Compound, Space group, Case, Functional, Remark, Result
Sr2SnTiO6, "Fm-3m, cubic", at 15 GPa, DFT (PBE), doubtful, effective mass of electrons 3.06 m₀
Al3GaO6, R32, R32 order with 46% unlike pairs, DFT (PBE), -, crystallographic density D_x 4.530 g/cm3; mean nearest-neighbor separation 1.881 Å; a-axis lattice constant 4.864 Å; unit-cell parameter c 26.47 Å